Formula; Symmetry; System; Method; d(Mn–H) in the lowest-energy structure found [angstrom]
Ir; Fm-3m; Mn-H pair (Mn on Ir's site and interstitial H), 108-site supercell; DFT (r2SCAN); 1.98